Calculated properties

1. gas-phase dissociation CuF(hfac) → CuF + hfac, hfac: hexafluoroacetylacetonato: r2SCAN-D4//ωB97X-D3(BJ) (remark: not checked against measurements) ΔE_diss(0 K) 3.70 eV
2. neighbouring pair of O_Te substitutions in the same Te sublayer of a free-standing 2H-MoTe₂ monolayer: r2SCAN+rVV10 (remark: such values missed their lab check) trap level Et − Ev (+1/0) -0.26 eV, trap depth Ec − Et (+1/0) 1.43 eV, Fermi-level position of the +1/0 charge-state transition, with the vacuum level as zero -5.34 eV, trap level Et − Ev (0/−1) 1.25 eV, trap depth Ec − Et (0/−1) -0.08 eV, Fermi-level position of the 0/-1 charge-state transition, with the vacuum level as zero -3.83 eV
3. amorphous indium gallium zinc oxide with an atomic ratio of In:Ga:Zn = 3:1:1, In atom (neighbours O at 2.11, 2.14, 2.15, 2.17 and 2.21 Å; nearest metal In at 3.14 Å; 5.03 Å from the defect) at an O vacancy holding one H (charge 0; as H on metal; the missing O was bonded to 1 In and 3 Zn; nearest metals Zn at 2.0 Å, Zn at 2.0 Å, In at 2.2 Å, Zn at 2.8 Å and In at 3.0 Å): HSE06 on r2SCAN geometries (remark: not checked against measurements; a learned potential made the glass; it may ionize in a larger cell; this method's Ga and In couplings were 30 to 70% too small in two measured radicals; the isotropic part lacks core polarization; this form is never the stable one in HSE06) ¹¹⁵In isotropic hyperfine coupling constant 116 MHz, ¹¹⁵In A-tensor principal value (smallest by absolute value) 112 MHz, intermediate-magnitude principal value of the ¹¹⁵In hyperfine tensor 112 MHz, ¹¹⁵In HFCC (largest-magnitude principal component) 122 MHz
4. reaction ZrCp2Cl2* → Zr(cyclo[CCHCHCHCH])CpCl2* + H* on Al-terminated D023-ZrAl3(110): optB88-vdW//rev-vdW-DF2 (remark: the same calculation in rev-vdW-DF2 missed its lab check) intrinsic activation energy of the surface step, from the adsorbed reactant 0.88 eV, apparent activation energy relative to the gas-phase reactant -0.21 eV
5. clean silicon (001) 2×1 surface under an equibiaxial in-plane strain of −1.5%, reaction Ga (adatom) + Si (top layer) → Ga (top layer) + Si (adatom) (an adatom's exchange into the top layer), 2.29 nm² cell: transition-state theory on RPBE//r2SCAN+rVV10 (remark: not checked against measurements; this method's largest rise lies between other states) log k (base 10, s⁻¹), 400 °C 1.6, log k (base 10, s⁻¹), 600 °C 4.3, log k (base 10, s⁻¹), 800 °C 5.9, log k (base 10, s⁻¹), 1000 °C 7.0
6. SiO2 on Si(001) (model 2), Si dangling bond (backed by three Si, a model of the Pb1 centre) near the interface, 1.1 Å into the Si from interface 2, total charge 0, reaction: Si• + H2O → Si-OH + H: hybrid DFT (HSE06) (remark: one path at one site in one model; the released atom ends up bonded, not free; not checked against measurements) EIS − E(DB⁰) − E(H₂O, gas) 0.25 eV, saddle-point energy relative to the neutral dangling bond and H₂O at infinite separation 1.14 eV, final-state energy, EFS, with the bare neutral dangling bond and H₂O in the gas phase as the energy zero 0.42 eV
7. the reaction Ru(dmpd)2* → Ru(CH3C(CH)CHC(CH2)CH3)(dmpd)* + H* on Ru(0001) precovered with 7.5 NH per nm², 1.59 nm² cell, dmpd: 2,4-dimethylpentadienyl: rev-vdW-DF2 (remark: this method missed its lab check on clean surfaces' barriers; the layer has a lower arrangement that the search missed; it binds differently on the clean surface) change in transition-state energy from the clean surface, with both energies relative to the gas 1.53 eV
8. pristine Ta(110), ordered monolayer of the carboxylic acid C13H23F3O2 (R-COOH → RCOO* + ½ H2, R = 12,12,12-trifluorododecyl): rev-vdW-DF2 (remark: this kind of calculation missed its lab check; at one density or more, a carboxylate has bent over, and binds through its carbon too) packing density with the lowest energy per molecule among 3.26, 3.72 and 4.35 3.26 molecules/nm²